Within r2SCAN+rVV10, chlorine ad-atom on a single freestanding sheet of 2H-phase WSe2 is found to have a q at EF = E_VBM + Eg/2 of -1 e.
Within dielectric-dependent range-separated hybrid r2SCAN, N substituting for S beside an empty S site in the other S sublayer of an unsupported 2H-MoS2 monolayer is found to have a q at EF = E_VBM + Eg/2 of 0.00 e, a highest stable charge state of 1 e and a q_min (stable charge states) of -1 e.